Computed values

According to r2SCAN meta-GGA, Ag2YbSi2 in I4/mmm has a formation energy of -0.35 eV per atom.